1. NaCl-type cesium hydride: r2SCAN+rVV10 density 3.58 g/cm³, energy above competing phases 6 meV/atom, cohesive energy 1.85 eV/atom [experiment: density = 3.41 g/cm³ (298 K), cohesive energy = 82.7 kcal/mol (298 K)]
2. iron dioxide (space group P4_2/mnm): r2SCAN+U density 4.81 g/cm³, energy above competing phases 144 meV/atom
3. CuTlBrCl2 (space group I4/mcm): r2SCAN+rVV10 density 5.81 g/cm³, energy above competing phases 6 meV/atom, cohesive energy 2.98 eV/atom, states at Fermi level 0.19 per eV per atom
4. Zr5Ir3B (space group P63/mcm), no spin: r²SCAN density 10.87 g/cm³, cohesive energy 6.97 eV/atom, states at Fermi level 1.007 per eV per atom
5. NiScY (space group P-62m): BEEF-vdW density 4.97 g/cm³, states at Fermi level 1.11 per eV per atom
6. Pb3Y5 (space group P6_3/mcm): GGA-PBE density 7.46 g/cm³, energy above competing phases -80 meV/atom, cohesive energy 4.32 eV/atom, states at Fermi level 0.60 per eV per atom
7. CdRb2O2 (space group Pbcn): r²SCAN density 4.94 g/cm³, energy above competing phases -23 meV/atom, cohesive energy 2.90 eV/atom
8. KFeC3N3 (space group Fm-3m): r2SCAN+rVV10 density 2.38 g/cm³, energy above competing phases 80 meV/atom, cohesive energy 5.59 eV/atom